First-principles data

1. K2NiF4-type Ca2SiO4 (I4/mmm), Au_Si center, 1 of 5 replaced: r2SCAN+D3(BJ) (remark: doubtful: it includes the strain energy of another functional's geometry) substitution energy 11.6 eV
2. Sb4As2S3Se6 (P-1): rev-vdW-DF2 energy of mixing ΔE_mix (reference states: Sb2SSe2 and As2SSe2, both in space group R-3m) 4.812 meV atom⁻¹
3. monoclinic NbAlO4(110), 3.6 Å thin film: mTASK E_vac − E_CBM 2.1 eV
4. InCuSi2O6 (R3), Cd_Cu center, 1 of 4 replaced: r²SCAN substitution energy 0.6 eV
5. ZrTa2 (P63/mmc), (10-10) surface, 4.8 Å film: EAM (force field) surface energy γ 1.7 J/m2
6. TiCu2SeTe2 (Cmc21): PBEsol heat of formation -0.4 eV atom⁻¹
7. GaZrSe (P4/nmm): PBEsol V/N 19 Å³ per atom
8. L12 Pt3Fe: HSE06 (remark: not the ground state) D(E) averaged from about 0.4 eV below to about 0.4 eV above EF 0.368 states/eV per atom, spin polarization P close to the Fermi level -16.14 %, maximum site-projected spin moment 3.865 Bohr magnetons; vs experiment: ordered moment 3.3 μB (Cu3Au type, for Fe, 0 K, saturation moment)